Simulation summary

crystal & space group & theory & result \\
\hline
Al2GeTe & I-42d & r2SCAN+rVV10 & DOS effective mass m$_d$* of the conduction band 0.78 m_e; N$_c$ at 300 K 1.7e+19 cm⁻³; energy distance from the lowest conduction band to the next 0.00 eV; m$_h$* 0.40 m_e; valence-band density-of-states effective mass 1.4 m_e; VB effective density of states at 300 K 4.2e+19 cm⁻³ \\
C22H32N2O5 & P1 & r2SCAN+rVV10 & DOS effective mass m$_d$* of the conduction band 4.6 m_e; N$_c$ at 300 K 2.5e+20 cm⁻³; energy distance from the lowest conduction band to the next 0.46 eV; m$_h$* 6.5 m_e; valence-band density-of-states effective mass 10 m_e; VB effective density of states at 300 K 8e+20 cm⁻³ \\
monoclinic Er$_5$O$_4$(SeO$_3$)$_2$Cl$_3$ & C2/m & r²SCAN & DOS effective mass m$_d$* of the conduction band 3.5 m_e; N$_c$ at 300 K 1.6e+20 cm⁻³; energy distance from the lowest conduction band to the next 0.26 eV; m$_h$* 1.9 m_e; valence-band density-of-states effective mass 7.0 m_e; VB effective density of states at 300 K 4.7e+20 cm⁻³ \\
Sr7V4Te12O41 & P-1 & r²SCAN & DOS effective mass m$_d$* of the conduction band 15 m_e; N$_c$ at 300 K 1.5e+21 cm⁻³; energy distance from the lowest conduction band to the next 0.37 eV; m$_h$* 12 m_e; valence-band density-of-states effective mass 7.4 m_e; VB effective density of states at 300 K 5.1e+20 cm⁻³ \\
triclinic C$_{28}$H$_{32}$CdN$_2$O$_4$P$_2$S$_4$ & P$\bar{1}$ & r2SCAN+rVV10 & DOS effective mass m$_d$* of the conduction band 13 m_e; N$_c$ at 300 K 1.2e+21 cm⁻³; energy distance from the lowest conduction band to the next 0.90 eV; m$_h$* 25 m_e; valence-band density-of-states effective mass 9.4 m_e; VB effective density of states at 300 K 7.2e+20 cm⁻³ \\
monoclinic FeV$_2$Se$_4$ & Cm & r²SCAN & DOS effective mass m$_d$* of the conduction band 1.9 m_e; N$_c$ at 300 K 6.3e+19 cm⁻³; separation between the lowest conduction band and the next one of the same spin 0.20 eV; spin splitting between the conduction band edges 0.70 eV; m$_h$* 1.7 m_e; valence-band density-of-states effective mass 2.0 m_e \\
Eu2ClF3 & P-4m2 & r²SCAN & DOS effective mass m$_d$* of the conduction band 0.31 m_e; N$_c$ at 300 K 4.4e+18 cm⁻³; separation between the lowest conduction band and the next one of the same spin 0.58 eV; spin splitting between the conduction band edges 0.47 eV; valence-band density-of-states effective mass 41 m_e; VB effective density of states at 300 K 6.6e+21 cm⁻³ \\
monoclinic C$_6$H$_4$Cl$_2$CuN$_2$ & P2$_1$/c & r2SCAN+rVV10 & DOS effective mass m$_d$* of the conduction band 3.9 m_e; N$_c$ at 300 K 1.9e+20 cm⁻³; separation between the lowest conduction band and the next one of the same spin 0.00 eV; spin splitting between the conduction band edges 1.15 eV; m$_h$* 3.2 m_e; valence-band density-of-states effective mass 3.7 m_e \\